Crystal	System	Functional	Remark	⁷¹Ga C_Q [MHz]
amorphous Ga-Zn oxide (Ga:Zn = 5:1)	Ga atom (bonded to 5 O; to 4 O without the defect; 3.80 Å from the defect) at an O vacancy with one H 2.0 Å away (charge -1; as H on metal; the missing O was bonded to 3 Ga; the metals nearest to the vacant site are Ga at 1.2 Å, Ga at 1.5 Å, Ga at 2.9 Å, Ga at 3.3 Å and Ga at 3.5 Å)	LAK on r²SCAN geometries	such values missed their lab check; a learned potential made the glass; metals trap two of the electrons; includes a lasting rearrangement of the glass	17.9